Calculated properties

r2SCAN+rVV10 gives the In(101)–W2C(101) interface an ideal work of separation of 2.45 J m⁻², a W_adh (upper limit 2 × metal surface energy) of 1.03 J m⁻², a Young contact angle θY of 0 ° and an interfacial separation of 2.00 Å.
r2SCAN+rVV10 predicts that a TiAl(110) (P4/mmm)/Ti(10-11) (P6_3/mmc) stack has an ideal work of separation of 3.87 J m⁻², a shortest nearest-neighbor distance across the interface of 2.68 Å and a ΔΦ (TiAl relative to Ti) of 0.19 eV.
r2SCAN+rVV10 gives a Cu2ZnGeTe4(001) (I-4)/BaHfN2(001) (P4/nmm) stack an ideal work of separation of 1.39 J m⁻², a shortest nearest-neighbor distance across the interface of 1.87 Å and an interface dipole (ID) of 3.25 eV.
r2SCAN+rVV10 gives a Ta2GaC(0001) (P6_3/mmc)/ZrO2(111) (Fm-3m) stack (remark: this method failed a lab check: work of separation) an ideal work of separation of 1.84 J m⁻².
r2SCAN+rVV10 gives a NbN(10-11) (P-6m2)/PbI2(0001) (P6_3mc) [4H polytype] stack (remark: this method failed a lab check: work of separation) an ideal work of separation of 1.39 J m⁻².
r2SCAN+rVV10 gives a Ti6O(0001) (P-31c)/LaCu2(0001) (P6/mmm) stack an ideal work of separation of 3.63 J m⁻², a shortest nearest-neighbor distance across the interface of 2.40 Å and a ΔΦ (Ti6O relative to LaCu2) of 0.52 eV.
r2SCAN+rVV10 gives a MoGe2(001) (Pnma)/PtSn(10-10) (P6_3/mmc) stack an ideal work of separation of 2.24 J m⁻², a shortest nearest-neighbor distance across the interface of 2.41 Å and a ΔΦ (MoGe2 relative to PtSn) of -0.24 eV.
r2SCAN+rVV10 gives a Ga2O3(100) (C2/m)/Li2PdO2(001) (Immm) stack an ideal work of separation of 1.14 J m⁻², a shortest nearest-neighbor distance across the interface of 1.85 Å and an interface dipole (ID) of 1.52 eV.
r2SCAN+rVV10 gives RuAl(110) on AlF3(01−12) (rhombohedral trifluoride structure) (remark: this method failed a lab check: a work of adhesion's change between two substrates) an ideal work of separation of 0.42 J m⁻², a W_adh (upper limit 2 × metal surface energy) of 0.42 J m⁻² and a Young contact angle θY of 148 °.
r2SCAN+rVV10 gives R-3m GeSb2Te4(0001) on P63mc CdSe(10-10) an ideal work of separation of 0.35 J m⁻², a shortest nearest-neighbor distance across the interface of 3.16 Å and an interface dipole (ID) of -0.69 eV.
r2SCAN+rVV10 predicts that a PtSb(10-10) (P6_3/mmc)/SiSe2(010) (Ibam) stack (remark: this method failed a lab check: work of separation) has an ideal work of separation of 0.27 J m⁻².
r2SCAN+rVV10 gives a Ge(110) (Fd-3m)/InSb(110) (F-43m) stack an ideal work of separation of 1.17 J m⁻², a shortest nearest-neighbor distance across the interface of 2.59 Å and an interface dipole (ID) of 0.57 eV.
r2SCAN+rVV10 gives the Pt(111)–K-terminated KMgF3(001) interface (remark: this method failed a lab check: a work of adhesion's change between two substrates) an ideal work of separation of 0.40 J m⁻², a W_adh (upper limit 2 × metal surface energy) of 0.40 J m⁻² and a Young contact angle θY of 144 °.
r2SCAN+rVV10 gives a Bi2Se3(0001) (R-3m)/SnSe2(0001) (P-3m1) stack an ideal work of separation of 0.22 J m⁻², a shortest nearest-neighbor distance across the interface of 3.42 Å and an interface dipole (ID) of -0.01 eV.
r2SCAN+rVV10 gives a Cu(111) (Fm-3m)/BaMg2P2(0001) (P-3m1) stack (remark: this method failed a lab check: work of separation) an ideal work of separation of 1.43 J m⁻².
r2SCAN+rVV10 gives an YSe(100) (Fm-3m)/InN(10-10) (P6_3mc) stack (remark: this method failed a lab check: work of separation) an ideal work of separation of 1.79 J m⁻².